Calculated properties

| formula | functional | remark | result |
|---|---|---|---|
| BiAl0.75Sc0.25O3/AgTaO3 on a (001) SrTiO3 substrate | a dielectric-dependent hybrid + SOC | this method failed a lab check: barrier for electrons | CBO (AgTaO₃ relative to BiAl₀.₇₅Sc₀.₂₅O₃) 0.262 eV |
| Pt(111) in contact with rock salt-structured VN(001) | r2SCAN+rVV10 | - | work of separation 2.41 J m⁻²; min(W_sep, 2γ_metal) 2.41 J m⁻²; equilibrium contact angle 81 degrees; metal–substrate distance 2.04 Å |